According to r²SCAN+rVV10, the reaction RuO4 → RuO3* + O* at a full inhibitor layer of trimethoxy(propyl)silane (bound by Si(nPr)(OMe)3 → SiC5H13O2* + CH3O*; 1.7 per nm²) on TiN(100) (clean surface) (A = 1.78 nm² per cell) (remark: not checked against measurements; an unconfirmed saddle; other bonds change too) has an apparent barrier (transition state vs. separated reactants) of -11.58 eV and a change in transition-state energy due to the inhibitor (inhibited − uninhibited, most favorable site on each) of -4.59 eV. According to RPBE, Pt2Mo-type Ni2V (Immm, #71) (remark: not checked against measurements) has an electron-phonon interaction constant lambda of 0.397, an electron–phonon transport coupling parameter λtr for current along a of 0.511, a transport electron-phonon coupling constant λtr along b of 0.384, a c-axis transport electron–phonon coupling constant of 0.445 and an ωln (log-averaged phonon frequency) of 20.8 meV. At the transition-state theory on r²SCAN+rVV10 level, the reaction [C4H10O3P]H* + Hf(NEtMe)4 → [C4H10O3P]Hf(NEtMe)3* + HNEtMe (Hf(NEtMe)4 = tetrakis(ethylmethylamido)hafnium) at a full inhibitor layer of butylphosphonic acid (bound by BuPO3H2 → PC4H10O3* + ½ H2; 5.4 per nm²), less one molecule per cell, on bare W(110) surface (1.48 nm² supercell, gas pressure 10 Pa) (remark: not checked against measurements; a chelated product may be lower; a higher saddle may lie on the way; a product has no bond to the surface, and might desorb; an unconfirmed saddle; the reference layer relaxed to a lower form; with estimated vibrations) shows a decadic logarithm of the reverse reaction rate constant, k in s⁻¹, at 250 °C of 11.9. According to DD-PBE0 on HSE06 geometries, a Si-site vacancy adjacent to P substituting for Si in α-quartz silica (P3_221, #154) (charge 0, spin 1/2, about C1 symmetry, nucleus: Si with 4 O at 1.60 to 1.62 Å, 3.59 Å from the atom with the most spin) (remark: the isotropic part lacks core polarization) has an A_iso(²⁹Si) of -0.17 MHz and an anisotropic part b of the silicon-29 hyperfine interaction (where A∥ = a + 2b) of -0.30 MHz. According to transition-state theory on optB88-vdW//r²SCAN+rVV10, the reaction [C8H17S]* + MoCl5 → Cl* + [C8H17S]MoCl4* at a full inhibitor layer of 1-octanethiol (bound by OctSH → C8H17S* + ½ H2; 5.9 per nm²), less one molecule per cell, on bare Mo(110) surface (1.54 nm² supercell, gas pressure 10 Pa) (remark: not checked against measurements; each molecule is taken to wait as the bound ion; from a constrained structure, not a true saddle; the rate leaves out the wait in a deeper state, so may be far too fast; the reference layer relaxed to a lower form; the top may be a constrained point on the way into the layer; with estimated vibrations) has a decadic logarithm of the reverse reaction rate constant, k in s⁻¹, at 400 °C of -11.0 and a log10 of the reaction probability per impingement at T = 400 °C of -3.8. According to r²SCAN+rVV10, wurtzite AlN with Zn replacing Al at the 180° domain wall on (10-10) (IDB*-type inversion domain wall (zigzag), defect in the -1 charge state, areal defect density 1/93 Å⁻²) (remark: not checked against measurements; uncorrected for its images' field, which can attract the wall) has a domain-wall binding energy of the defect (positive = bound) of 0.049 eV and an energy difference between the two domains (absolute value) of 0.000 eV. At the unimolecular rate theory on PBE0-D3(BJ) level, gaseous Ir(MeCp)(chd) (10 Pa in 100 Pa of N2, chd: 1,3-cyclohexadiene) (remark: the same calculation in ωB97M-V missed its lab check on main-group rates; faster routes may be missing) shows an upper-limit log10 k_tot (k_tot in s⁻¹), single-step unimolecular dissociation, all channels, 100 °C of -33.1, an upper-limit log10 k_tot (k_tot in s⁻¹), single-step unimolecular dissociation, all channels, 200 °C of -22.1, an upper-limit log10 k_tot (k_tot in s⁻¹), single-step unimolecular dissociation, all channels, 300 °C of -14.8, an upper-limit log10 k_tot (k_tot in s⁻¹), single-step unimolecular dissociation, all channels, 400 °C of -9.7 and a T at which k_uni,max = 0.01 s⁻¹ (upper bound, all one-step unimolecular decomposition channels) of 640 °C. At the HSE06 level, Cr substituting for Ga in beta-gallium oxide (C2/m, #12) (charge +2, spin 1/2, on the Ga site with 4 O at a mean 1.84 Å, about Cs symmetry, nucleus: O with 1 Cr at 1.69 Å and 1 Ga at 2.14 Å, 1.69 Å from the atom with the most spin) shows a ¹⁷O isotropic hyperfine coupling constant of 1.67 MHz, an anisotropic ¹⁷O hyperfine coupling constant b (A∥ = a + 2b) of -8.80 MHz, a spin-up minus spin-down electron count in the atom's Voronoi cell of -0.014 electrons, a spin-up minus spin-down s occupation in the atom's PAW sphere of -0.001 electrons and a site-projected net spin of p character (PAW sphere) of -0.020 electrons. According to PBE0-D3(BJ)/SMD//B3LYP-D4 with no outer waters, the aqueous conversion of [B(H3SiO4)(OH)3]⁻ (tetrahedral, singlet, ligand bound by 1 O, protonated at O ×3) to [B(H2SiO4)(OH)2]⁻ (trigonal planar, singlet, ligand bound by 1 O, protonated at O ×2) (balanced by liquid water; ligand, in any protonation state: silicate) (remark: not checked against measurements) has a ΔG° at 25 °C of 1.3 kJ/mol. At the ωB97M-V//ωB97X-D3(BJ) level, the gas-phase dissociative ionization e⁻ + mmp → CH3OCH2C(CH3)2⁺ + O + 2 e⁻ (parent molecule: 1-methoxy-2-methyl-2-propoxyl radical) (remark: not checked against measurements) shows a thermochemical threshold at 0 K of 10.54 eV. According to LAK on r²SCAN geometries, an O atom (bonded to 1 In, 1 Ga and 2 Zn; 2.98 Å from the defect) at an O vacancy (charge 0; the missing O was bonded to 1 In and 2 Ga; nearest metals Ga at 1.5 Å, Ga at 1.7 Å, In at 2.4 Å, In at 3.2 Å and Ga at 3.6 Å) in amorphous InGaZnO4 (cooled at 3 K/ps) (remark: such values missed their lab check; a learned potential made the glass) has a ¹⁷O quadrupole coupling C_Q (eQV_zz/h) of 3.05 MHz. According to r²SCAN+rVV10+SOC, O2 on S's site in free-standing monolayer 1T-SnS2 (remark: one charge is never the lowest in HSE06 (negative U); such values missed their lab check) has a (+/2+) thermodynamic transition level above the valence band edge of 0.20 eV, a (+/2+) thermodynamic transition level below the conduction band edge of 1.76 eV, a CTL (+2/+1) w.r.t. vacuum of -6.91 eV, a (0/+) thermodynamic transition level above the valence band edge of 0.02 eV, a donor ionization energy (0/+) of 1.94 eV and a CTL (+1/0) w.r.t. vacuum of -7.09 eV.